Simulation summary

[HSE06] a Ga vacancy with added H near the interface of amorphous SiO2 on amorphous InGaZnO4, 2.6 Å into the amorphous InGaZnO4 from interface 1 (remark: one site in one model; includes a wider rearrangement of the stack; this method missed its lab check): (+2/+1) charge transition level above the VBM of amorphous InGaZnO4 = 1.17 eV, (0/-2) charge transition level above the VBM of amorphous InGaZnO4 = 1.54 eV
[HSE06] Cu_Ga with added H near the a-Al2O3/a-InGaZnO4 interface, distance from interface 1 into the amorphous InGaZnO4: 1.9 Å (remark: one site in one model; a metastable level; the glass itself may hold the carrier; this method missed its lab check): (+1/0) charge transition level above the VBM of amorphous InGaZnO4 = 0.91 eV